Calculated properties

formula	space group	functional	average DOS within approximately ±0.4 eV of the Fermi level [states/eV per atom]	spin polarization ratio near the Fermi energy [%]	maximum local spin moment [Bohr magnetons]
MoVS$_3$Te	P3m1	SOGGA	0.361	-28.43	0.792